DFT (PBEsol) gives rhombohedral Mg3O4Zn (R-3m, no. 166) a formation energy of -2.4 eV/atom.
optB88-vdW predicts that tetragonal Ag2BGaSe4 (I-4, no. 82) (remark: doubtful: it includes the strain energy of another functional's geometry) has a formation energy of -0.2 eV/atom.
OFR2 gives tetragonal Au3Hf2Li (P4mm, no. 99) a formation energy of -0.4 eV/atom.
MACE-MPA-0 (machine-learned potential) gives tetragonal Al2Co3Ge (P4/mmm, no. 123) a formation energy of -0.4 eV/atom.